GaSb, copper incorporated on the gallium sublattice (Cu_Ga) by DD-RSH-CAM → distance from the Cu atom to its nearest neighbour, Sb (charge 0) 2.50 Å, displacement of the Cu atom from the lattice site (charge 0) 0.05 Å, distance from the Cu atom to its nearest neighbour, Sb (charge -1) 2.51 Å, displacement of the Cu atom from the lattice site (charge -1) 0.06 Å, distance from the Cu atom to its nearest neighbour, Sb (charge -2) 2.52 Å, displacement of the Cu atom from the lattice site (charge -2) 0.06 Å